Simulation summary

DFT (LDA) predicts that an Ag6Sr2Ba(10-10) slab (No. 191) (14.2 Å thick film) (remark: doubtful: it includes the strain energy of another functional's geometry) has a surface energy per unit area of 1.01 J m-2.
DFT-HSE06 gives the (100) surface of CaMnF6 (C2/m) (3.9 Å film) a surface energy per unit area of 0.36 J m-2.
r2SCAN+rVV10 predicts that a CoCuS2(11-20) slab (No. 166) (11.6 Å thick film) has a surface energy per unit area of 1.02 J m-2.
DFT-PBEsol predicts that a TiWC2(10-10) slab (No. 157) (5.9 Å thick film) has a surface energy per unit area of 2.49 J m-2.
DFT (LDA) predicts that an In3RuY3Ge2(10-10) slab (No. 189) (18.8 Å thick film) (remark: doubtful: it includes the strain energy of another functional's geometry) has a surface energy per unit area of 1.30 J m-2.
DFT-PBEsol gives a CoSrAsO6(11-20) slab (No. 149) (7.3 Å thick film) a surface energy per unit area of 0.82 J m-2.
rMS-RPBEl gives an In2Hf(0 1 0) slab (No. 65) (13.5 Å thick film) (remark: doubtful: it includes the strain energy of another functional's geometry) a surface energy per unit area of 1.13 J m-2.
DFT-r2SCAN predicts that the (100) surface of LaPd7As2 (I4/mmm) (6.2 Å film) has a surface energy per unit area of 1.12 J m-2.
r2SCAN+D3(BJ)-ATM predicts that a bismuth orthoniobate(0 1 0) slab (No. 15) (5.6 Å thick film) has a surface energy per unit area of 0.98 J m-2.
DFT-r2SCAN predicts that the (0001) surface of La2Pd6B (P-3m1) (10.6 Å film) has a surface energy per unit area of 0.87 J m-2.
HISS gives the (110) surface of In8Sn3 (C2/m) (13.0 Å film) (remark: doubtful: it includes the strain energy of another functional's geometry) a surface energy per unit area of 0.42 J m-2.
MACE-MPA-0 (machine-learned potential) gives the (110) surface of Ta5VMo4 (P4/mmm) (4.5 Å film) a surface energy per unit area of 2.45 J m-2.
MACE-MPA-0 (machine-learned potential) predicts that a scandium digermanide(0 0 1) slab (No. 63) (5.7 Å thick film) has a surface energy per unit area of 1.15 J m-2.
SevenNet-0 (machine-learned potential) predicts that a ZnMgSe2(1 0 0) slab (No. 31) (4.1 Å thick film) has a surface energy per unit area of 0.31 J m-2.
optB86b-vdW predicts that a CoMoVTi(1 1 0) slab (No. 99) (6.4 Å thick film) (remark: doubtful: it includes the strain energy of another functional's geometry) has a surface energy per unit area of 2.65 J m-2.
DFT-HSE06 gives the (010) surface of Y2Rh2In (Immm) (8.7 Å film) (remark: doubtful: it includes the strain energy of another functional's geometry) a surface energy per unit area of 1.49 J m-2.